First-principles data

Crystal & Symmetry & Theory & Theoretical VBM–CBM gap [eV] \\
\hline
Be$_{2}$SnAs$_{2}$ (beryllium tin arsenide) & P$\bar{3}$m1, #164 & HSE06 & 0.00 \\